Calculations on Ag2 Au1 Zn7 in Cm, No. 8 with r²SCAN yield a reflectivity at 450 nm of 70 %, a reflectivity at 550 nm of 71 %, a reflectivity at 633 nm of 72 % and a reflectivity at 650 nm of 73 %. With r²SCAN, we obtain for YMg4Pd2 in P42/mnm a reflectivity at 450 nm of 58 %, a reflectivity at 550 nm of 74 %, a reflectivity at 633 nm of 77 % and a reflectivity at 650 nm of 77 %. With r²SCAN, we obtain for Bi1 Hf2 P1 in P6<sub>3</sub>/mmc, No. 194 a reflectivity at 450 nm of 43 %, a reflectivity at 550 nm of 45 %, a reflectivity at 633 nm of 46 % and a reflectivity at 650 nm of 47 %. Calculations on Ca5Pt2Ge in I4/mcm with r²SCAN yield a reflectivity at 450 nm of 48 %, a reflectivity at 550 nm of 47 %, a reflectivity at 633 nm of 52 % and a reflectivity at 650 nm of 52 %. With r²SCAN, we obtain for O4 Pd1 Ra2 in I4/mmm, No. 139 a reflectivity at 450 nm of 13 %, a reflectivity at 550 nm of 34 %, a reflectivity at 633 nm of 39 % and a reflectivity at 650 nm of 38 %. Calculations on Au1 Hf1 Sc1 in C2/m, No. 12 with r²SCAN yield a reflectivity at 450 nm of 49 %, a reflectivity at 550 nm of 51 %, a reflectivity at 633 nm of 54 % and a reflectivity at 650 nm of 54 %. With r²SCAN, we obtain for Ag5 Ba2 Zn5 in Pmmm, No. 47 a reflectivity at 450 nm of 69 %, a reflectivity at 550 nm of 70 %, a reflectivity at 633 nm of 72 % and a reflectivity at 650 nm of 71 %. With r²SCAN, we obtain for La2Pd3Ga4Si in P-4m2 a reflectivity at 450 nm of 51 %, a reflectivity at 550 nm of 55 %, a reflectivity at 633 nm of 59 % and a reflectivity at 650 nm of 60 %. With r²SCAN, we obtain for Al2 Ga2 Hf3 in Immm, No. 71 a reflectivity at 450 nm of 48 %, a reflectivity at 550 nm of 50 %, a reflectivity at 633 nm of 49 % and a reflectivity at 650 nm of 50 %. With r²SCAN, we obtain for Hf6 Nb1 Zr1 in Amm2, No. 38 a reflectivity at 450 nm of 52 %, a reflectivity at 550 nm of 57 %, a reflectivity at 633 nm of 60 % and a reflectivity at 650 nm of 61 %. Calculations on C3 N3 Si2 Ti8 in P-3m1, No. 164 with r²SCAN yield a reflectivity at 450 nm of 47 %, a reflectivity at 550 nm of 57 %, a reflectivity at 633 nm of 62 % and a reflectivity at 650 nm of 61 %. Calculations on Au3 Ca4 Pd1 in Pmm2, No. 25 with r²SCAN yield a reflectivity at 450 nm of 45 %, a reflectivity at 550 nm of 49 %, a reflectivity at 633 nm of 55 % and a reflectivity at 650 nm of 54 %.